DFT results

HSE06 predicts that tetragonal Cu2TiO3 (copper titanium oxide) (space group P4/mmm) has an energy of formation of -1.78 eV per atom.
r2SCAN+rVV10 predicts that monoclinic Li2PbTeO6 (space group C2) has an energy of formation of -1.51 eV per atom.